Calculated properties

Cd2SeTe (space group R3m), neutral Te vacancy, under -1.2% of biaxial strain in the (0001) plane ({111} on the underlying cubic axes), 28-atom cell; GGA-PBE; mean outward NN displacement Δr around the defect -0.374 Å; maximum host-atom displacement 0.770 Å
TiVSi4 (space group P2/c), neutral Si vacancy (next to 5 Si, 2 Ti and 3 V), 24-atom cell; DFT-LDA; mean outward NN displacement Δr around the defect -0.058 Å; maximum host-atom displacement 0.240 Å
ordered BeSe$_{0.75}$S$_{0.25}$ (space group P$\bar{4}$3m, #215), $\mathrm{Va_{Be}}^{0}$ center, 64-atom cell; r2SCAN meta-GGA; mean outward NN displacement Δr around the defect 0.041 Å; maximum host-atom displacement 0.110 Å
ordered Hg$_{0.5}$Zn$_{0.5}$S (space group P3m1, #156), $\mathrm{Va_{Zn}}^{0}$ center (site 2 of 3), 36-atom cell; GGA-PBE; mean outward NN displacement Δr around the defect 0.119 Å; maximum host-atom displacement 0.166 Å
CsRbZrCl$_6$ (space group F$\bar{4}$3m, #216), $\mathrm{Va_{Rb}}^{0}$ center, 36-atom cell; GGA-PBE; mean outward NN displacement Δr around the defect 0.095 Å; maximum host-atom displacement 0.097 Å
RuCu$_2$Al$_6$ (space group P$\bar{3}$m1, #164), $\mathrm{Al_{Ru}}^{0}$ center, 36-atom cell; GGA-PBEsol; mean outward NN displacement Δr around the defect 0.150 Å; maximum host-atom displacement 0.165 Å
BiRuO$_3$ (space group R3c, #161), $\mathrm{Va_{Ru}}^{0}$ center, 30-atom cell; GGA-PBEsol; mean outward NN displacement Δr around the defect 0.099 Å; maximum host-atom displacement 0.814 Å
Na2CrO4 (space group Cmcm), neutral Na vacancy (4-fold site), 28-atom cell; r2SCAN meta-GGA (remark: doubtful); mean outward NN displacement Δr around the defect 0.051 Å; maximum host-atom displacement 0.136 Å